Crystal, System, Functional, Change in outward dipole moment per cell from the initial surface to the transition state [e Å], Hirshfeld charge at the saddle point on the Cl atom taking part in the reaction [e], Hirshfeld charge at the saddle point on the H atom taking part in the reaction [e], Change in outward dipole moment per cell from the initial surface to the adsorbed products [e Å]
Si(111) surface with each topmost Si atom capped by a single CH3, "etch step (*Si)3Si(CH3) + HCl(g) → (*Si)2SiCl(CH3) + *SiH (HCl breaking the Si-Si back bond), A_cell = 1.15 nm²", r²SCAN+rVV10, -0.64, -0.29, -0.04, -0.12